Computed values

r2SCAN, quasi-harmonic to first order run on ErGa2 in P6/mmm finished: αV/3 at room temperature (r2SCAN) = 13.1 ×10⁻⁶ K⁻¹, mean αL (r²SCAN, 300–1000 K) = 13.4 ×10⁻⁶ K⁻¹, r2SCAN Grüneisen parameter γ at room temperature = 1.60, isochoric temperature derivative of pressure at room temperature from r2SCAN = 3.16 MPa/K
r2SCAN, quasi-harmonic to first order run on YZn₄Al₄P₈ in P-3m1 finished: αV/3 at room temperature (r2SCAN) = 6.7 ×10⁻⁶ K⁻¹, mean αL (r²SCAN, 300–1000 K) = 7.7 ×10⁻⁶ K⁻¹, r2SCAN Grüneisen parameter γ at room temperature = 0.92, isochoric temperature derivative of pressure at room temperature from r2SCAN = 1.66 MPa/K, linear thermal expansion coefficient along the a axis at room temperature (r2SCAN) = 5.0 ×10⁻⁶ K⁻¹, linear thermal expansion coefficient along the b axis at room temperature (r2SCAN) = 5.0 ×10⁻⁶ K⁻¹
r2SCAN, quasi-harmonic to first order run on LiRh₂P in Fm-3m finished: αV/3 at room temperature (r2SCAN) = 13.5 ×10⁻⁶ K⁻¹, mean αL (r²SCAN, 300–1000 K) = 14.7 ×10⁻⁶ K⁻¹, r2SCAN Grüneisen parameter γ at room temperature = 2.62, isochoric temperature derivative of pressure at room temperature from r2SCAN = 8.12 MPa/K
r2SCAN, quasi-harmonic to first order run on PrNi₄Sn₂ in I4/mcm finished: αV/3 at room temperature (r2SCAN) = 12.5 ×10⁻⁶ K⁻¹, mean αL (r²SCAN, 300–1000 K) = 13.1 ×10⁻⁶ K⁻¹, r2SCAN Grüneisen parameter γ at room temperature = 1.98, isochoric temperature derivative of pressure at room temperature from r2SCAN = 4.78 MPa/K
r2SCAN, quasi-harmonic to first order run on Y₃Cu₃Sb₄ in I-43d finished: αV/3 at room temperature (r2SCAN) = 14.1 ×10⁻⁶ K⁻¹, mean αL (r²SCAN, 300–1000 K) = 14.5 ×10⁻⁶ K⁻¹, r2SCAN Grüneisen parameter γ at room temperature = 1.89, isochoric temperature derivative of pressure at room temperature from r2SCAN = 3.42 MPa/K
r2SCAN, quasi-harmonic to first order run on LiSn₃ in R-3m finished: αV/3 at room temperature (r2SCAN) = 11.9 ×10⁻⁶ K⁻¹, mean αL (r²SCAN, 300–1000 K) = 12.6 ×10⁻⁶ K⁻¹, r2SCAN Grüneisen parameter γ at room temperature = 0.98, isochoric temperature derivative of pressure at room temperature from r2SCAN = 1.29 MPa/K
r2SCAN, quasi-harmonic to first order run on rock salt ZrC in Fm-3m finished: αV/3 at room temperature (r2SCAN) = 5.8 ×10⁻⁶ K⁻¹, mean αL (r²SCAN, 300–1000 K) = 6.9 ×10⁻⁶ K⁻¹, r2SCAN Grüneisen parameter γ at room temperature = 1.65; vs expt.: linear thermal expansion coefficient = 6.7 10⁻⁶/K (fcc)
r2SCAN, quasi-harmonic to first order run on melilite Sr₂FeSi₂O₇ finished: αV/3 at room temperature (r2SCAN) = 8.5 ×10⁻⁶ K⁻¹, mean αL (r²SCAN, 300–1000 K) = 9.7 ×10⁻⁶ K⁻¹, r2SCAN Grüneisen parameter γ at room temperature = 1.10, isochoric temperature derivative of pressure at room temperature from r2SCAN = 2.31 MPa/K